Calculated properties

- La4Pt2Cu3Ag3 (space group Fmm2): PET-OMat-S (machine-learned potential) (remark: doubtful: the cell and its end members may not have kept one structure) energy of mixing ΔE_mix (reference states: La2PtCu3 and La2PtAg3, both in space group Pmm2) 15.10 meV/atom
- orthorhombic La4Pt2CuAg5 (space group Fmm2, #42): r²SCAN (remark: doubtful: the cell and its end members may not have kept one structure) energy of mixing ΔE_mix (reference states: La2PtCu3 and La2PtAg3, both in space group Pmm2) 18.26 meV/atom